Formula & System & Theory & Remark & Result \\
\hline
Ga vacancy with added 3 H near the interface of amorphous SiO2 on amorphous InGaZnO4 & 2.6 Å into the amorphous InGaZnO4 from interface 1 & TASK & one site in one model; one charge is only metastable; the glass itself may hold the carrier; the passivant doesn't stay bonded at the defect; includes a wider rearrangement of the stack; an unsure charge correction; the same calculation in HSE06 missed its lab check & thermodynamic transition level ε(+6/+5) relative to the valence band maximum of amorphous InGaZnO4 -0.67 eV; thermodynamic transition level ε(+5/+2) relative to the valence band maximum of amorphous InGaZnO4 -0.25 eV; thermodynamic transition level ε(+4/+2) relative to the valence band maximum of amorphous InGaZnO4 -0.52 eV \\
substitutional nitrogen (N_O) with additional hydrogen near the a-Al2O3/a-InGaZnO4 heterointerface & 2.7 Å into the amorphous InGaZnO4 from interface 2 & TASK & one site in one model; one charge is only metastable; the glass itself may hold the carrier; the passivant doesn't stay bonded at the defect; includes a wider rearrangement of the stack; an unsure charge correction; its depth differs with its charge; the same calculation in HSE06 missed its lab check & thermodynamic transition level ε(+4/+3) relative to the valence band maximum of amorphous InGaZnO4 -0.03 eV \\
oxygen vacancy with 2 adjacent Hf replaced by 2 Al near the interface between amorphous HfO2 and amorphous InGaZnO4 & 0.0 Å into the amorphous HfO2 from interface 1 & TASK & one site in one model; one charge is only metastable; the glass itself may hold the carrier; the defect moves or rebonds away from this site; includes a wider rearrangement of the stack; an unsure charge correction; the same calculation in HSE06 missed its lab check & thermodynamic transition level ε(+1/0) relative to the valence band maximum of amorphous InGaZnO4 -0.21 eV \\